Calculations on MnF3 (space group Pm-3m) (spins alternating (111) planes) with DFT-PBEsol yield a calculated band gap of 0.00 eV.

Calculations on Cu2HgGeTe4 (space group Fmm2, #42) with DFT-HSE06 yield a calculated band gap of 0.38 eV.